Simulation summary

Crystal; Symmetry; System; Method; Remark; Solution energy (against bulk Be and bulk Ta) [eV]
TaN (tantalum mononitride); P-62m; Be on the Ta site, lowest-energy inequivalent site; optB86b-vdW on r²SCAN geometries; "not checked against measurements; may not be converged with the cell's size"; 2.06